Simulation summary

| crystal | theory | remark | defect segregation energy, E<sub>seg</sub>, from the CuAl<sub>2</sub> bulk to the boundary (negative for attraction) [eV] |
|---|---|---|---|
| diffusion of the interstitial C along the (211) twin boundary in θ-CuAl2 | RPBE | not checked against measurements | -0.14 |